Simulation summary

Crystal & Method & Work of separation [J m⁻²] & Shortest film–substrate distance [Å] & Interface dipole barrier [eV] \\
\hline
magnesium chloride (0001) [P-3m1]/vanadium pentoxide (001) [P2$_{1}$/m] interface & r²SCAN+rVV10 & 0.155 & 3.18 & 0.0271 \\
gallium antimonide (110) [F-43m]/potassium bismuthide (0001) [P6$_{3}$/mmc] interface, fit 2 & r²SCAN+rVV10 & 0.307 & 3.37 & 1.68 \\